First-principles data

LaScPd2 in P4/mmm, (110) surface plane, 4.8-Å-thick slab by DFT-LDA -> average DOS within approximately ±0.2 eV of the Fermi level 0.797 states/eV per atom